Computed values

amorphous Si3N4 with 4.3 F and 4.3 NH per nm², Ga atom (bonded to 3 C, and to N of the surface) of intact adsorbed GaMe3, coverage 0.86 per nm²
functional: r2SCAN+rVV10
remark: one small patch, and a learned potential made the glass; the surface is metastable, as it has a lower form
d_min(Ga–C): 1.97 Å
largest bonded Ga–C distance: 1.98 Å
interatomic distance of the Ga-N bond (adsorbate to substrate): 2.28 Å
height above the topmost non-hydrogen atom of the adsorbate-free surface: 1.3 Å